Calculated properties

r²SCAN+SOC gives Ga2As2Se3Te3 [P2/m] (+1% uniaxial strain along [010], other dimensions held) a calculated band gap of 0.0 eV.

evGW@r²SCAN gives PbTi4O9 [No. 5] (at the lattice parameters of PbGe4O9) a calculated band gap of 5.8 eV.